## GaNiPdTi in #216
r²SCAN results
formation energy: -0.58 eV per atom

## Ba2Li2S5Zr in #12
GGA-PBEsol results
mean electron effective mass: 0.49 electron masses

## H2PdRb2 in #139
r²SCAN results
formation energy: -0.29 eV per atom

## Ag2Co3Ru3 in #156
r²SCAN results
remark: not the ground state
volume: 13.6 Å³ per atom

## SnTaTi2 in #63
r²SCAN+SOC results
volume: 17.9 Å³ per atom

## Cl6InLi2Na in #146
r²SCAN+D3(BJ) results
calculated smallest direct gap: 4.425 eV

## β-MoSi2, under +1.8% shear between [1-100] and [0001]
AM05 results
energy relative to the unstrained cell: 2.018 meV/atom
shear stress: 2.726 GPa

## SnPd2Cu in Fm-3m
TPSS results
density of states within about 0.2 eV of the Fermi level: 0.384 states/eV per atom
mean Fermi velocity: 9.161 10⁵ m/s

## anatase O2Ti, +2% biaxial (100) strain at constant perpendicular cell length
r²SCAN results
mean distance to the nearest neighbour: 1.957 Å
shortest distance from Ti to its first shell of neighbours: 1.947 Å
longest distance from Ti to its first shell of neighbours: 2.029 Å

## Bi2O2Se in #139, +2% (100) biaxial strain
PET-OMat-S (machine-learned potential) results
lowest optical phonon at the zone centre (negative if imaginary): -41.53 cm⁻¹

## AsRu2SiY in #107
GGA-PBEsol results
bulk modulus: 164 GPa

## Mn3Si in #123
MACE-MPA-0 (machine-learned potential) results
formation energy: -0.30 eV per atom
experiment: Mn3Si (cubic, Fm-3m): formation enthalpy -110.5 kJ/mol (298 K)

## Al2Y in #191
r²SCAN results
calculated band gap: 0.00 eV
experiment: Al2Y (Fd-3m): band gap 0 eV (a metal, no gap)

## Hf3Se5Te3Ti in #156
HISS results
density of states within about 0.4 eV of the Fermi level: 0.166 states/eV per atom

## BrPTe in #156
HLE17 results
mean electron effective mass: 0.30 electron masses

## L12 CrPd3, under +2.25% shear between [110] and [001]
HSE results
remark: not the ground state
density of states within about 0.2 eV of the Fermi level: 0.574 states/eV per atom
spin polarisation near the Fermi level: 41.69 %
largest spin moment on one atom: 3.687 μB
energy relative to the unstrained cell: -24.09 meV/atom
shear stress: 2.030 GPa

## CaMgS2 in #123
MN12-L results
hole mass (harmonic mean over directions): 0.563 m_e

## Pd7Sr in #225
SevenNet-l3i5 (machine-learned potential) results
remark: without LO-TO splitting
highest zone-center phonon frequency: 194 cm⁻¹

## HfSe2Te2Ti in #10, -1% uniaxial deformation along [010]
optB88-vdW results
volume: 27.3 Å³ per atom

## β-HfMo2O8 in C2/c, -1% biaxial strain in the (001) plane
PET-OMAD-S (machine-learned potential) results
volume: 12.6 Å³ per atom

## Gd3In3Pd2Rh4 in #44
HISS results
net magnetic moment: 1.78 μB per atom

## MgSc2HfO6 in R-3
BLYP results
calculated band gap: 4.61 eV

## GaInO3 in #36
HSE06+D3(BJ) results
calculated smallest direct gap: 3.488 eV
experiment: GaInO3 (β-Ga2O3 type, C2/m): band gap 3.3 eV (approximate)

## PbSe2 in #205, +2.4% (111) biaxial strain
LDA results
volume: 29.1 Å³ per atom